Simulation summary

We ran HSE06 ΔSCF on r2SCAN geometries on the nearest metal to an H on metal at an O vacancy holding one H (charge -1; with two electrons trapped on metals) in a-InGaZnO4 at a low density of 5.24 g/cm³ (remark: not checked against measurements; a learned potential made the glass; without the cell's charged background, about 0.2 eV higher per unit of positive charge; some sites may ionize in a larger cell; some sites include a lasting rearrangement of the glass; most sites are probably less stable than at charge +1) and found that its avg. ΔBE(Ga 2p) (15 Ga sites, vs. mean Ga BE of the defect-free film) is -0.04 eV, its Ga 2p BE shift vs. the defect-free film's Ga mean (lowest of 15 Ga sites) is -0.49 eV, its Ga 2p core-level binding energy shift relative to the Ga average in the defect-free film (maximum over 15 sites where the atom is Ga) is 0.58 eV, its chemical shift of the Ga 2p binding energy with respect to its average in the defect-free film, averaged over the 12 Ga atoms bound to 3 O and 1 H is 0.01 eV and its chemical shift of the Ga 2p binding energy with respect to its average in the defect-free film, averaged over the 3 Ga atoms bound to 4 O and 1 H is -0.25 eV. When a Ga atom (with a share of the trapped electrons; neighbours O at 1.92, 1.94 and 1.97 Å; nearest metal Ga at 2.87 Å; 1.43 Å from the defect) at an O vacancy (charge 0; the missing O was bonded to 4 Ga; nearest metals Ga at 1.4 Å, Ga at 2.0 Å, Ga at 2.1 Å, Ga at 2.2 Å and Ga at 3.4 Å) in amorphous-phase Ga2O3 is calculated with r2SCAN ΔSCF (remark: not checked against measurements; a learned potential made the glass), the Ga 2p XPS binding energy shift vs. the mean over Ga atoms in the defect-free film is -0.96 eV. We ran r2SCAN ΔSCF on HSE06 geometries on a Ga atom (bonded to 1 H at 1.76 Å and 4 N at 1.99 to 2.03 Å; bonded to the added H; 1.6 Å into the GaN from the interface at the N face (000-1) of GaN) at interstitial H (charge -1; 2.2 Å into the GaN from the interface at the N face (000-1) of GaN) in a stack of Al2O3-covered GaN(0001) (remark: atoms' shifts narrowly missed their lab check; one small model of the interface; the glass has partly ordered) and found that its Ga 2p CLS vs. the mean BE in the defect-free GaN interior is -0.48 eV. We ran HSE06 ΔSCF on r2SCAN geometries on fluorine replacing oxygen adjacent to gallium replacing aluminum in alpha-aluminium oxide (R-3c) (charge +1, atom: Ga with 5 O at 1.84 to 2.05 Å and 1 F at 2.27 Å, part of the defect) (remark: such values missed their lab check, which had only other elements) and found that its ΔEB(Ga 2p) relative to Ga_Al (q = 0) is 0.78 eV. When a Ga atom (with a share of the trapped electrons; neighbours O at 1.87, 1.90 and 1.91 Å; nearest metal Ga at 2.49 Å; 4.19 Å from the defect) at interstitial H (charge -1; as a hydroxyl; nearest metals Zn at 2.3 Å, Ga at 2.4 Å, Ga at 2.4 Å, In at 2.8 Å and In at 3.2 Å) in a-In–Ga–Zn–O with cation ratio In:Ga:Zn = 1:3:2 is calculated with r2SCAN ΔSCF (remark: not checked against measurements; a learned potential made the glass; metals trap two of the electrons, and in HSE06 such forms are almost never as stable as charge +1; includes a lasting rearrangement of the glass; without the cell's charged background, about 0.2 eV higher per unit of positive charge), the Ga 2p XPS binding energy shift vs. the mean over Ga atoms in the defect-free film is -0.31 eV. We ran HSE06 ΔSCF on r2SCAN geometries on Si on Ga's site in zinc-blende GaAs (F-43m) (charge +1, atom: Ga with 4 As at 2.44 to 2.49 Å, 4.0 Å from the defect) (remark: such values missed their lab check, which had only other elements; one k-point can split like atoms by about 0.3 eV) and found that its Ga 2p XPS chemical shift relative to the defect-free host is 0.28 eV. We ran LAK ΔSCF on r2SCAN geometries on a Ga atom (neighbours O at 1.81, 1.86, 1.90, 1.91 and 2.10 Å; nearest metal Ga at 2.90 Å) in a-Ga-Zn-O (cation ratio Ga:Zn = 5:1) (defect-free, quenched sample 2) (remark: not checked against measurements; a learned potential made the glass) and found that its Ga 2p XPS binding energy shift vs. the mean over Ga atoms in the defect-free film is -0.03 eV. We ran HSE06 ΔSCF on r2SCAN geometries on a random atom in a-In–Ga–Zn–O with cation ratio In:Ga:Zn = 3:1:1 (defect-free) (remark: not checked against measurements; a learned potential made the glass) and found that its mean Ga 2p core-level binding-energy shift over 8 sites (relative to the Ga mean in the defect-free film) is -0.01 eV, its Ga 2p chemical shift with respect to the average Ga 2p binding energy in the defect-free film, lowest of 8 sites is -0.26 eV, its Ga 2p BE shift vs. the defect-free film's Ga mean (highest of 8 sites) is 0.51 eV, its 1σ of the Ga 2p CLS (N = 8 sites) is 0.25 eV, its Ga 2p core-level shift (CLS) averaged over the 4 sites with 4 O as bonded neighbours and referenced to the mean Ga binding energy in the defect-free film is 0.04 eV and its Ga 2p core-level shift (CLS) averaged over the 4 sites with 5 O as bonded neighbours and referenced to the mean Ga binding energy in the defect-free film is -0.07 eV. When a Ga atom (with a share of the trapped electrons; neighbours O at 1.93, 1.95, 2.05 and 2.12 Å; nearest metal Zn at 2.66 Å; 1.61 Å from the defect) at an O vacancy (charge 0; the missing O was bonded to 1 Ga and 2 Zn; nearest metals Ga at 1.6 Å, Zn at 1.7 Å, Zn at 1.7 Å, Zn at 3.0 Å and Zn at 3.2 Å) in a-In–Ga–Zn–O with cation ratio In:Ga:Zn = 5:1:3 is calculated with LAK ΔSCF on r2SCAN geometries (remark: not checked against measurements; a learned potential made the glass), the Ga 2p XPS binding energy shift vs. the mean over Ga atoms in the defect-free film is 0.01 eV. When a Ga atom (neighbours O at 1.85, 1.85 and 1.89 Å; H at 1.60 Å; nearest metal Ga at 3.03 Å; 1.6 Å from the defect) at an O vacancy holding one H (charge +1; as H on metal; the missing O was bonded to 2 In, 1 Ga and 1 Zn; nearest metals Ga at 1.9 Å, Zn at 2.5 Å, In at 2.7 Å, In at 3.1 Å and In at 3.6 Å) in a-In–Ga–Zn–O with cation ratio In:Ga:Zn = 3:2:1 is calculated with HSE06 ΔSCF on r2SCAN geometries (remark: not checked against measurements; a learned potential made the glass; without the cell's charged background, about 0.2 eV higher per unit of positive charge), the Ga 2p XPS binding energy shift vs. the mean over Ga atoms in the defect-free film is -0.13 eV. When a Ga atom (neighbours O at 1.81, 1.83 and 1.92 Å; H at 1.60 Å; nearest metal Ga at 3.06 Å; 1.6 Å from the defect) at an O vacancy holding two H (charge +2; as one H on metal and a hydroxyl; the missing O was bonded to 2 In and 2 Ga; nearest metals Ga at 2.0 Å, In at 2.2 Å, Ga at 2.2 Å, In at 2.7 Å and Ga at 3.4 Å) in amorphous In-Ga oxide (In:Ga = 3:1) is calculated with HSE06 ΔSCF on r2SCAN geometries (remark: not checked against measurements; a learned potential made the glass; without the cell's charged background, about 0.2 eV higher per unit of positive charge), the Ga 2p XPS binding energy shift vs. the mean over Ga atoms in the defect-free film is 0.54 eV. When a Ga atom (neighbours O at 1.86, 1.87, 1.91, 1.92 and 2.18 Å; nearest metal Zn at 2.85 Å; 2.5 Å from the defect) at interstitial H (charge +1; as a hydroxyl; nearest metals Zn at 2.4 Å, Ga at 2.5 Å, In at 2.6 Å, In at 2.7 Å and In at 2.7 Å) in a-In–Ga–Zn–O with cation ratio In:Ga:Zn = 2:1:1 is calculated with LAK ΔSCF on r2SCAN geometries (remark: not checked against measurements; a learned potential made the glass; without the cell's charged background, about 0.2 eV higher per unit of positive charge), the Ga 2p XPS binding energy shift vs. the mean over Ga atoms in the defect-free film is 0.11 eV.